Simulation summary

a-Ga-Zn-O (cation ratio Ga:Zn = 1:2), O atom (neighbours Ga at 1.85 Å (which has 4 O), Zn at 2.02 Å (4 O), Zn at 2.03 Å (4 O), Zn at 2.20 Å (4 O); 2.89 Å from the defect) at an O vacancy (charge 0; the missing O was bonded to 2 Ga and 1 Zn; nearest metals Ga at 1.5 Å, Ga at 1.6 Å, Zn at 2.0 Å, Zn at 2.7 Å and Zn at 3.6 Å), convolved with a 1 eV broadening function, energies calibrated on the observed peak of ZnO
functional: r²SCAN with half a core hole
remark: not checked against measurements; a learned potential made the glass
peak cross-section of the O K-edge absorption (1st of 3 peaks): 0.99 Mb
peak cross-section of the O K-edge absorption (2nd of 3 peaks): 1.09 Mb
peak cross-section of the O K-edge absorption (3rd of 3 peaks): 0.64 Mb

amorphous In-Ga-Zn oxide (In:Ga:Zn = 5:1:6), O atom (neighbours Zn at 1.91 Å (which has 4 O), In at 2.06 Å (5 O), In at 2.16 Å (6 O)), defect-free, quenched sample 7, 1 eV broadening, energy scale calibrated to ZnO's measured peak
functional: r²SCAN with a full core hole
remark: not checked against measurements; a learned potential made the glass
peak cross-section of the O K-edge absorption (1st of 2 peaks): 1.11 Mb
peak cross-section of the O K-edge absorption (2nd of 2 peaks): 0.70 Mb

a-In–Ga–Zn–O with cation ratio In:Ga:Zn = 1:3:2, O atom (neighbours Ga at 1.86 Å (which has 4 O), Zn at 1.94 Å (4 O), In at 2.14 Å (5 O)), pristine structure from quench run 5, 1 eV line broadening, absolute energy scale set by the measured peak of ZnO
functional: LAK with a full core hole on r²SCAN geometries
remark: not checked against measurements; a learned potential made the glass
peak cross-section of the O K-edge absorption (1st of 4 peaks): 0.95 Mb
peak cross-section of the O K-edge absorption (2nd of 4 peaks): 0.81 Mb
peak cross-section of the O K-edge absorption (3rd of 4 peaks): 0.39 Mb
peak cross-section of the O K-edge absorption (4th of 4 peaks): 0.37 Mb

a-Ga-Zn-O (cation ratio Ga:Zn = 5:1), O atom (neighbours Ga at 1.79 Å (which has 4 O), Zn at 1.96 Å (4 O), Zn at 1.99 Å (4 O), Zn at 2.38 Å (5 O)), pristine structure from quench run 6, 1 eV line broadening, absolute energy scale set by the measured peak of ZnO
functional: r²SCAN with half a core hole
remark: not checked against measurements; a learned potential made the glass
peak cross-section of the O K-edge absorption (1st of 2 peaks): 1.14 Mb
peak cross-section of the O K-edge absorption (2nd of 2 peaks): 1.11 Mb

a-In-Zn-O (cation ratio In:Zn = 1:5), O atom (neighbours Zn at 1.89 Å (which has 4 O), Zn at 1.92 Å (4 O), Zn at 1.95 Å (4 O), Zn at 2.39 Å (5 O)), pristine structure from quench run 2, 1 eV line broadening, absolute energy scale set by the measured peak of ZnO
functional: r²SCAN with half a core hole
remark: not checked against measurements; a learned potential made the glass
peak cross-section of the O K-edge absorption (1st of 2 peaks): 0.75 Mb
peak cross-section of the O K-edge absorption (2nd of 2 peaks): 1.26 Mb

a-In-Zn-O (cation ratio In:Zn = 2:1), O atom (neighbours Zn at 1.89 Å (which has 4 O), In at 2.11 Å (6 O), In at 2.18 Å (6 O), In at 2.27 Å (6 O)), pristine structure from quench run 7, 1 eV line broadening, absolute energy scale set by the measured peak of ZnO
functional: r²SCAN with a full core hole
remark: not checked against measurements; a learned potential made the glass
peak cross-section of the O K-edge absorption (1st of 3 peaks): 0.83 Mb
peak cross-section of the O K-edge absorption (2nd of 3 peaks): 1.08 Mb
peak cross-section of the O K-edge absorption (3rd of 3 peaks): 0.45 Mb

amorphous Ga-Zn oxide (Ga:Zn = 2:1), O atom (neighbours Ga at 1.82 Å (which has 4 O), Ga at 1.94 Å (4 O), Ga at 1.95 Å (4 O); 1.69 Å from the defect) at an O vacancy (charge +2; the missing O was bonded to 2 Ga and 1 Zn; nearest metals Ga at 1.9 Å, Ga at 2.1 Å, Zn at 2.5 Å, Ga at 3.4 Å and Ga at 3.5 Å), 1 eV broadening, energy scale calibrated to ZnO's measured peak
functional: r²SCAN with a full core hole
remark: not checked against measurements; a learned potential made the glass
peak cross-section of the O K-edge absorption (1st of 3 peaks): 1.72 Mb
peak cross-section of the O K-edge absorption (2nd of 3 peaks): 0.80 Mb
peak cross-section of the O K-edge absorption (3rd of 3 peaks): 0.54 Mb

amorphous In-Ga-Zn oxide (In:Ga:Zn = 1:1:4), O atom (of a hydroxyl; neighbours Zn at 1.97 Å (which has 4 O), Zn at 2.08 Å (5 O), Zn at 2.21 Å (5 O); H at 0.976 Å; 0.98 Å from the defect) at interstitial H (charge +1; as a hydroxyl; nearest metals Zn at 2.4 Å, Zn at 2.5 Å, Zn at 2.5 Å, Zn at 2.7 Å and In at 3.2 Å), 1 eV broadening, energy scale calibrated to ZnO's measured peak
functional: r²SCAN with half a core hole
remark: not checked against measurements; a learned potential made the glass
peak cross-section of the O K-edge absorption (1st of 2 peaks): 1.29 Mb
peak cross-section of the O K-edge absorption (2nd of 2 peaks): 1.26 Mb

a-In-Ga-O (cation ratio In:Ga = 2:1), O atom (neighbours Ga at 1.84 Å (which has 4 O), In at 2.14 Å (5 O), In at 2.15 Å (6 O)), pristine structure from quench run 6, 1 eV line broadening, absolute energy scale set by the measured peak of ZnO
functional: r²SCAN with a full core hole
remark: not checked against measurements; a learned potential made the glass
peak cross-section of the O K-edge absorption (1st of 4 peaks): 1.02 Mb
peak cross-section of the O K-edge absorption (2nd of 4 peaks): 0.65 Mb
peak cross-section of the O K-edge absorption (3rd of 4 peaks): 0.69 Mb
peak cross-section of the O K-edge absorption (4th of 4 peaks): 0.37 Mb

a-In-Zn-O (cation ratio In:Zn = 1:2), O atom (neighbours Zn at 1.95 Å (which has 4 O), Zn at 2.00 Å (4 O), In at 2.10 Å (5 O), Zn at 2.45 Å (3 O); 3.34 Å from the defect) at an O vacancy (charge 0; the missing O was bonded to 1 In and 2 Zn; nearest metals Zn at 1.6 Å, Zn at 1.6 Å, In at 1.9 Å, Zn at 3.3 Å and Zn at 3.4 Å), convolved with a 1 eV broadening function, energies calibrated on the observed peak of ZnO
functional: r²SCAN with a full core hole
remark: not checked against measurements; a learned potential made the glass
peak cross-section of the O K-edge absorption (1st of 2 peaks): 0.96 Mb
peak cross-section of the O K-edge absorption (2nd of 2 peaks): 1.01 Mb

Ga2O3 in the amorphous phase, O atom (neighbours Ga at 1.86 Å (which has 4 O), Ga at 1.86 Å (4 O), Ga at 1.93 Å (4 O)), pristine structure from quench run 6, 1 eV line broadening, absolute energy scale set by the measured peak of ZnO
functional: r²SCAN with half a core hole
remark: not checked against measurements; a learned potential made the glass
peak cross-section of the O K-edge absorption (1st of 2 peaks): 1.09 Mb
peak cross-section of the O K-edge absorption (2nd of 2 peaks): 1.49 Mb

a-Ga-Zn-O (cation ratio Ga:Zn = 1:1), O atom (neighbours Ga at 1.86 Å (which has 4 O), Ga at 1.89 Å (4 O), Zn at 1.97 Å (4 O)), pristine structure from quench run 8, 1 eV line broadening, absolute energy scale set by the measured peak of ZnO
functional: LAK with a full core hole on r²SCAN geometries
remark: not checked against measurements; a learned potential made the glass
peak cross-section of the O K-edge absorption (1st of 4 peaks): 0.97 Mb
peak cross-section of the O K-edge absorption (2nd of 4 peaks): 1.14 Mb
peak cross-section of the O K-edge absorption (3rd of 4 peaks): 0.35 Mb
peak cross-section of the O K-edge absorption (4th of 4 peaks): 0.35 Mb

amorphous In-Ga-Zn oxide (In:Ga:Zn = 2:1:2), O atom (neighbours Ga at 2.04 Å (which has 5 O), In at 2.21 Å (6 O), In at 2.27 Å (6 O), In at 2.29 Å (6 O)), defect-free, quenched sample 7, 1 eV broadening, energy scale calibrated to ZnO's measured peak
functional: r²SCAN with half a core hole
remark: not checked against measurements; a learned potential made the glass
peak cross-section of the O K-edge absorption (1st of 2 peaks): 1.01 Mb
peak cross-section of the O K-edge absorption (2nd of 2 peaks): 0.97 Mb

amorphous In-Ga oxide (In:Ga = 1:5), O atom (neighbours Ga at 1.81 Å (which has 4 O), Ga at 1.91 Å (4 O), Ga at 2.01 Å (6 O); 3.63 Å from the defect) at an O vacancy (charge 0; the missing O was bonded to 3 Ga; nearest metals Ga at 1.4 Å, Ga at 1.8 Å, Ga at 2.2 Å, Ga at 3.4 Å and Ga at 3.4 Å), 1 eV broadening, energy scale calibrated to ZnO's measured peak
functional: LAK with a full core hole on r²SCAN geometries
remark: not checked against measurements; a learned potential made the glass
peak cross-section of the O K-edge absorption (1st of 4 peaks): 1.11 Mb
peak cross-section of the O K-edge absorption (2nd of 4 peaks): 0.69 Mb
peak cross-section of the O K-edge absorption (3rd of 4 peaks): 1.19 Mb
peak cross-section of the O K-edge absorption (4th of 4 peaks): 0.56 Mb

a-In–Ga–Zn–O with cation ratio In:Ga:Zn = 1:4:1, mean spectrum of 64 random O atoms, pristine, broadened by 1 eV, energies aligned to the experimental peak of ZnO
functional: LAK with a full core hole on r²SCAN geometries
remark: not checked against measurements; a learned potential made the glass
peak cross-section of the O K-edge absorption (the only peak): 1.00 Mb

a-In–Ga–Zn–O with cation ratio In:Ga:Zn = 2:1:3, O atom (neighbours Zn at 1.95 Å (which has 4 O), Zn at 1.96 Å (4 O), Ga at 1.98 Å (5 O), Zn at 2.09 Å (5 O)), pristine structure from quench run 7, 1 eV line broadening, absolute energy scale set by the measured peak of ZnO
functional: r²SCAN with a full core hole
remark: not checked against measurements; a learned potential made the glass
peak cross-section of the O K-edge absorption (1st of 6 peaks): 0.84 Mb
peak cross-section of the O K-edge absorption (2nd of 6 peaks): 0.77 Mb
peak cross-section of the O K-edge absorption (3rd of 6 peaks): 0.79 Mb
peak cross-section of the O K-edge absorption (4th of 6 peaks): 0.76 Mb
peak cross-section of the O K-edge absorption (5th of 6 peaks): 0.68 Mb
peak cross-section of the O K-edge absorption (6th of 6 peaks): 0.61 Mb

amorphous Ga-Zn oxide (Ga:Zn = 1:5), O atom (neighbours Zn at 1.95 Å (which has 4 O), Zn at 1.97 Å (4 O), Zn at 1.99 Å (4 O), Zn at 2.01 Å (4 O); 2.16 Å from the defect) at an O vacancy (charge +2; the missing O was bonded to 4 Zn; nearest metals Zn at 2.1 Å, Zn at 2.4 Å, Zn at 2.5 Å, Zn at 2.5 Å and Zn at 3.0 Å), 1 eV broadening, energy scale calibrated to ZnO's measured peak
functional: r²SCAN with half a core hole
remark: not checked against measurements; a learned potential made the glass
peak cross-section of the O K-edge absorption (1st of 3 peaks): 1.12 Mb
peak cross-section of the O K-edge absorption (2nd of 3 peaks): 0.94 Mb
peak cross-section of the O K-edge absorption (3rd of 3 peaks): 0.56 Mb

amorphous In-Ga-Zn oxide (In:Ga:Zn = 5:1:3), O atom (neighbours Zn at 1.92 Å (which has 4 O), In at 2.03 Å (5 O), In at 2.07 Å (6 O)), defect-free, quenched sample 6, rearranged to a lower form, 1 eV broadening, energy scale calibrated to ZnO's measured peak
functional: r²SCAN with half a core hole
remark: not checked against measurements; a learned potential made the glass
peak cross-section of the O K-edge absorption (1st of 4 peaks): 1.00 Mb
peak cross-section of the O K-edge absorption (2nd of 4 peaks): 0.77 Mb
peak cross-section of the O K-edge absorption (3rd of 4 peaks): 0.73 Mb
peak cross-section of the O K-edge absorption (4th of 4 peaks): 0.49 Mb

a-In–Ga–Zn–O with cation ratio In:Ga:Zn = 3:1:1, O atom (neighbours Ga at 1.86 Å (which has 4 O), Zn at 2.06 Å (5 O), In at 2.34 Å (6 O), In at 2.48 Å (5 O)), pristine structure from quench run 6, 1 eV line broadening, absolute energy scale set by the measured peak of ZnO
functional: r²SCAN with half a core hole
remark: not checked against measurements; a learned potential made the glass
peak cross-section of the O K-edge absorption (1st of 3 peaks): 1.28 Mb
peak cross-section of the O K-edge absorption (2nd of 3 peaks): 0.97 Mb
peak cross-section of the O K-edge absorption (3rd of 3 peaks): 0.47 Mb

amorphous In-Ga-Zn oxide (In:Ga:Zn = 2:3:1), O atom (neighbours Ga at 1.81 Å (which has 4 O), In at 2.11 Å (6 O), In at 2.15 Å (5 O)), defect-free, quenched sample 8, 1 eV broadening, energy scale calibrated to ZnO's measured peak
functional: LAK with a full core hole on r²SCAN geometries
remark: not checked against measurements; a learned potential made the glass
peak cross-section of the O K-edge absorption (1st of 3 peaks): 1.19 Mb
peak cross-section of the O K-edge absorption (2nd of 3 peaks): 0.69 Mb
peak cross-section of the O K-edge absorption (3rd of 3 peaks): 0.29 Mb

a-In-Zn-O (cation ratio In:Zn = 5:1), O atom (neighbours In at 2.08 Å (which has 5 O), In at 2.09 Å (5 O), Zn at 2.18 Å (5 O), In at 2.38 Å (5 O); 1.88 Å from the defect) at an O vacancy (charge +2; the missing O was bonded to 2 In and 1 Zn; nearest metals Zn at 2.3 Å, In at 2.3 Å, In at 2.5 Å, Zn at 3.0 Å and Zn at 3.1 Å), convolved with a 1 eV broadening function, energies calibrated on the observed peak of ZnO
functional: r²SCAN with half a core hole
remark: not checked against measurements; a learned potential made the glass
peak cross-section of the O K-edge absorption (1st of 3 peaks): 1.29 Mb
peak cross-section of the O K-edge absorption (2nd of 3 peaks): 0.77 Mb
peak cross-section of the O K-edge absorption (3rd of 3 peaks): 0.62 Mb

amorphous InGaZnO4 quenched at 3 K/ps, O atom (neighbours Ga at 1.77 Å (which has 3 O), Ga at 1.83 Å (4 O), Zn at 2.08 Å (5 O); 3.12 Å from the defect) at an O vacancy (charge +2; the missing O was bonded to 1 In, 1 Ga and 1 Zn; nearest metals In at 2.1 Å, Ga at 2.4 Å, Zn at 2.7 Å, Ga at 3.6 Å and Ga at 3.7 Å), convolved with a 1 eV broadening function, energies calibrated on the observed peak of ZnO
functional: r²SCAN with half a core hole
remark: not checked against measurements; a learned potential made the glass; includes a lasting rearrangement of the glass
peak cross-section of the O K-edge absorption (1st of 3 peaks): 1.11 Mb
peak cross-section of the O K-edge absorption (2nd of 3 peaks): 0.57 Mb
peak cross-section of the O K-edge absorption (3rd of 3 peaks): 0.50 Mb

a-In–Ga–Zn–O with cation ratio In:Ga:Zn = 3:1:2, O atom (neighbours Ga at 1.98 Å (which has 4 O), Zn at 2.11 Å (4 O), In at 2.12 Å (5 O), Ga at 2.22 Å (5 O); 2.39 Å from the defect) at an O vacancy (charge 0; the missing O was bonded to 3 In and 1 Ga; nearest metals In at 1.5 Å, Ga at 1.8 Å, In at 2.3 Å, In at 2.4 Å and Zn at 3.0 Å), convolved with a 1 eV broadening function, energies calibrated on the observed peak of ZnO
functional: r²SCAN with half a core hole
remark: not checked against measurements; a learned potential made the glass; it may ionize in a larger cell
peak cross-section of the O K-edge absorption (1st of 3 peaks): 0.95 Mb
peak cross-section of the O K-edge absorption (2nd of 3 peaks): 0.93 Mb
peak cross-section of the O K-edge absorption (3rd of 3 peaks): 0.57 Mb

a-In–Ga–Zn–O with cation ratio In:Ga:Zn = 1:3:6, O atom (of a hydroxyl; neighbours Ga at 1.86 Å (which has 4 O), Zn at 1.97 Å (4 O); H at 1.018 Å; 1.02 Å from the defect) at interstitial H (charge +1; as a hydroxyl; nearest metals Ga at 2.2 Å, Zn at 2.3 Å, Zn at 2.3 Å, Zn at 2.7 Å and Zn at 2.8 Å), convolved with a 1 eV broadening function, energies calibrated on the observed peak of ZnO
functional: r²SCAN with a full core hole
remark: not checked against measurements; a learned potential made the glass; includes a lasting rearrangement of the glass
peak cross-section of the O K-edge absorption (the only peak): 1.39 Mb

a-In-Ga-O (cation ratio In:Ga = 3:1), O atom (neighbours In at 2.14 Å (which has 5 O), In at 2.17 Å (6 O), In at 2.26 Å (6 O), In at 2.40 Å (6 O)), pristine structure from quench run 4, 1 eV line broadening, absolute energy scale set by the measured peak of ZnO
functional: r²SCAN with a full core hole
remark: not checked against measurements; a learned potential made the glass
peak cross-section of the O K-edge absorption (1st of 2 peaks): 1.03 Mb
peak cross-section of the O K-edge absorption (2nd of 2 peaks): 0.97 Mb

amorphous In2O3, O atom (neighbours In at 2.08 Å (which has 5 O), In at 2.16 Å (5 O), In at 2.23 Å (5 O), In at 2.24 Å (4 O); 2.61 Å from the defect) at an O vacancy (charge 0; the missing O was bonded to 4 In; nearest metals In at 1.7 Å, In at 2.0 Å, In at 2.3 Å, In at 2.7 Å and In at 3.4 Å), 1 eV broadening, energy scale calibrated to ZnO's measured peak
functional: LAK with a full core hole on r²SCAN geometries
remark: not checked against measurements; a learned potential made the glass
peak cross-section of the O K-edge absorption (1st of 4 peaks): 1.25 Mb
peak cross-section of the O K-edge absorption (2nd of 4 peaks): 0.50 Mb
peak cross-section of the O K-edge absorption (3rd of 4 peaks): 0.68 Mb
peak cross-section of the O K-edge absorption (4th of 4 peaks): 0.41 Mb

a-In–Ga–Zn–O with cation ratio In:Ga:Zn = 1:1:2, O atom (neighbours Ga at 1.84 Å (which has 4 O), Ga at 1.88 Å (4 O), Zn at 2.06 Å (4 O), Zn at 2.44 Å (4 O)), pristine structure from quench run 5, 1 eV line broadening, absolute energy scale set by the measured peak of ZnO
functional: LAK with a full core hole on r²SCAN geometries
remark: not checked against measurements; a learned potential made the glass
peak cross-section of the O K-edge absorption (the only peak): 1.62 Mb

a-In–Ga–Zn–O with cation ratio In:Ga:Zn = 4:1:1, O atom (neighbours In at 2.12 Å (which has 6 O), In at 2.15 Å (4 O), In at 2.22 Å (6 O), In at 2.33 Å (5 O); 2.38 Å from the defect) at an O vacancy (charge 0; the missing O was bonded to 4 In; nearest metals In at 1.6 Å, In at 1.9 Å, In at 2.0 Å, In at 2.7 Å and In at 3.6 Å), convolved with a 1 eV broadening function, energies calibrated on the observed peak of ZnO
functional: LAK with a full core hole on r²SCAN geometries
remark: not checked against measurements; a learned potential made the glass
peak cross-section of the O K-edge absorption (1st of 4 peaks): 0.82 Mb
peak cross-section of the O K-edge absorption (2nd of 4 peaks): 0.71 Mb
peak cross-section of the O K-edge absorption (3rd of 4 peaks): 0.99 Mb
peak cross-section of the O K-edge absorption (4th of 4 peaks): 0.30 Mb

a-In–Ga–Zn–O with cation ratio In:Ga:Zn = 1:2:1, O atom (of a hydroxyl; neighbours Ga at 2.03 Å (which has 5 O), Zn at 2.04 Å (4 O), In at 2.16 Å (6 O); H at 0.994 Å; 0.99 Å from the defect) at interstitial H (charge +1; as a hydroxyl; nearest metals Zn at 2.4 Å, Ga at 2.5 Å, In at 2.7 Å, Zn at 2.8 Å and Zn at 2.9 Å), convolved with a 1 eV broadening function, energies calibrated on the observed peak of ZnO
functional: r²SCAN with a full core hole
remark: not checked against measurements; a learned potential made the glass
peak cross-section of the O K-edge absorption (1st of 3 peaks): 1.10 Mb
peak cross-section of the O K-edge absorption (2nd of 3 peaks): 1.38 Mb
peak cross-section of the O K-edge absorption (3rd of 3 peaks): 1.06 Mb

a-In-Ga-O (cation ratio In:Ga = 1:2), O atom (neighbours Ga at 1.86 Å (which has 5 O), Ga at 1.89 Å (6 O), Ga at 1.94 Å (5 O)), pristine structure from quench run 2, 1 eV line broadening, absolute energy scale set by the measured peak of ZnO
functional: r²SCAN with a full core hole
remark: not checked against measurements; a learned potential made the glass
peak cross-section of the O K-edge absorption (1st of 3 peaks): 1.21 Mb
peak cross-section of the O K-edge absorption (2nd of 3 peaks): 1.13 Mb
peak cross-section of the O K-edge absorption (3rd of 3 peaks): 0.31 Mb

a-In–Ga–Zn–O with cation ratio In:Ga:Zn = 2:2:1, O atom (neighbours Ga at 1.91 Å (which has 5 O), Zn at 2.08 Å (4 O), In at 2.16 Å (6 O), In at 2.17 Å (6 O)), pristine structure from quench run 7, 1 eV line broadening, absolute energy scale set by the measured peak of ZnO
functional: r²SCAN with a full core hole
remark: not checked against measurements; a learned potential made the glass
peak cross-section of the O K-edge absorption (1st of 2 peaks): 1.23 Mb
peak cross-section of the O K-edge absorption (2nd of 2 peaks): 0.86 Mb

a-In-Zn-O (cation ratio In:Zn = 1:3), O atom (neighbours Zn at 1.90 Å (which has 4 O), Zn at 1.95 Å (4 O), Zn at 1.97 Å (4 O), Zn at 2.05 Å (4 O)), pristine structure from quench run 7, 1 eV line broadening, absolute energy scale set by the measured peak of ZnO
functional: LAK with a full core hole on r²SCAN geometries
remark: not checked against measurements; a learned potential made the glass
peak cross-section of the O K-edge absorption (1st of 2 peaks): 0.95 Mb
peak cross-section of the O K-edge absorption (2nd of 2 peaks): 0.55 Mb